Calculated properties

formula  system  theory  remark  result
BF₃ adsorption complex on an isolated two-dimensional MoS₂ single layer  molecular adsorption, coverage 0.72 nm⁻²  ωB97M-V//r²SCAN+rVV10  not checked against measurements  adsorption energy, defined as E(adsorbate/surface) − E(surface) − E(free adsorbate) -0.26 eV
Hf₀.₅Zr₀.₅O₂:Y (Pca2₁, 6.25% cation-site substitution, 1.56% of O sites vacant for charge balance)  at zero stress, one Hf₁₅Zr₁₅Y₂O₆₃ SQS realization, spatially uniform switching, roles of polar and spacer layers exchanged  r²SCAN+rVV10  -  average anion displacement during polarization switching, measured against the cations 0.531 angstrom; effective charge of an anion over its travel -1.96 e
amorphous ternary oxide containing gallium and zinc in a mole ratio of 2 to 1  O atom (neighbours Ga at 1.78 Å (which has 4 O), Zn at 1.91 Å (4 O), Zn at 1.93 Å (4 O); 2.27 Å from the defect) at an O vacancy holding one H (charge +1; as H on metal; the missing O was bonded to 2 Ga and 1 Zn; nearest metals Ga at 1.8 Å, Zn at 2.0 Å, Ga at 2.5 Å, Zn at 3.1 Å and Ga at 3.3 Å)  HSE06 ΔSCF on r²SCAN geometries  not checked against measurements; a learned potential made the glass; without the cell's charged background, about 0.2 eV higher per unit of positive charge  XPS chemical shift ΔEb of the O 1s level relative to its mean in the defect-free film -0.33 eV
gas-phase DEA reaction e⁻ + NbS → Nb⁻ + S  -  B2GP-PLYP-D3(BJ)//ωB97X-D3(BJ)  not checked against measurements; an atom's spin-orbit lowering may be too small  thermochemical onset at 0 K 4.89 eV
In₂O₃ with an amorphous structure  O atom (bonded to 3 In; to 4 In without the defect; 1.82 Å from the defect) at interstitial H (charge -1; as a hydroxyl; nearest metals In at 2.6 Å, In at 2.7 Å, In at 2.8 Å, In at 2.9 Å and In at 3.0 Å)  LAK on r²SCAN geometries  such values missed their lab check; a learned potential made the glass; metals trap two of the electrons, and in HSE06 such forms are almost never as stable as charge +1; includes a lasting rearrangement of the glass  nuclear quadrupole coupling constant C_Q of ¹⁷O -2.24 MHz
neutral Tc atom interacting with a neutral Pd atom in vacuum  lowest electronic state found, head-on collision, vs. center-of-mass energy  scalar-relativistic LDA  not checked against measurements  r_min(E = 1000 eV) 0.689 angstrom; r_min(E = 3000 eV) 0.4903 angstrom
gas-phase reaction WO2 → WO + O  -  PBE0-D3(BJ)  -  W-O bond length to the leaving ligand in the reactant 1.678 angstrom; summed Wiberg-Mayer bond order to the departing ligand 2.07; relaxed force constant of the bond that breaks 946 N/m; q_Bader(leaving ligand) in the reactant -0.86 e; unrelaxed electronic dissociation energy 658 kJ/mol
the aqueous cleavage of the Mo-O bond of MoO2(OH)-OMoO2OH (a cluster model of MoO3) by HCl  3 further explicit waters, etchant at 1 mol/L, its parts already together, an alternative to the lowest path found, direct path with no adduct  r²SCAN-D4/SMD//B3LYP-D4  this method missed its lab check; the metal has fewer neighbors than in many solids, so may react far more easily than its film; the metal may hold too few waters; ωB97M-V's barriers on metals are below measured ones; forms with a further bridge, which can be much lower, were left out  effective activation Gibbs energy at 25 °C (maximum rise above the lowest preceding minimum, reactants included) 82.5 kJ/mol